Computed values

r2SCAN+rVV10//rev-vdW-DF2 gives the splitting of adsorbed Rh(acac)(CO)₂ into Rh(CH₃C(O)CHC(CH₂)O)(CO)₂* and H* on Rh(211) with a preadsorbed O density of 7.9 per nm² (1.78 nm² cell, acac: acetylacetonate) (remark: the same calculation in rev-vdW-DF2 missed its lab check on clean surfaces' barriers; the surface itself rearranges; the layer rearranges into a higher form than its reference, and a lower one may exist; the slab's lower magnetic state isn't used) a forward barrier Ea,fwd, referenced to the adsorbed reactant of 0.91 eV. rev-vdW-DF2 predicts that Al(C₂H₅)₂(CH₃O)* → Al(C₂H₅)(CH₃O)* + C₂H₅* on aluminum-terminated D0₂₃-phase ZrAl₃(110) (remark: this method missed its lab check) has a forward barrier Ea,fwd, referenced to the adsorbed reactant of 0.06 eV and a transition-state level on the energy profile, with the gas-phase reactant as zero of -2.01 eV. rev-vdW-DF2 gives the reaction Ir(MeCp)(chd)* → Ir(cyclo[CH2CHCHCHCHCH])(MeCp)* + H* on Ir(211) precovered with 7.7 O per nm² (1.82 nm² cell, chd: 1,3-cyclohexadiene) (remark: this method missed its lab check on clean surfaces' barriers; an adsorbate's ring lies on the surface, and has nearly left its metal; an adsorbed state may be short-lived; the barrier may be far too high, as the path may not begin at the reactant's lowest pose) a forward barrier Ea,fwd, referenced to the adsorbed reactant of 1.14 eV. rev-vdW-DF2 predicts that the reaction Mo(CH2CHCH2)Cp(CO)2* → Mo(CH2CCH2)Cp(CO)2* + H* on Mo(111) (remark: this method missed its lab check; the barrier may be far too high, as the path may not begin at the reactant's lowest pose) has a forward barrier Ea,fwd, referenced to the adsorbed reactant of 0.88 eV and a transition-state level on the energy profile, with the gas-phase reactant as zero of -4.01 eV. RPBE//rev-vdW-DF2 gives the reaction Ru(cod)(CO)3* → Ru(cyclo[CCH2CH2CHCHCH2CH2CH])(CO)3* + H* on Ru(0001) precovered with 7.5 O per nm² (1.59 nm² cell, cod: 1,5-cyclooctadiene) (remark: a ligand is bound by another atom than usual) a forward barrier Ea,fwd, referenced to the adsorbed reactant of 1.03 eV.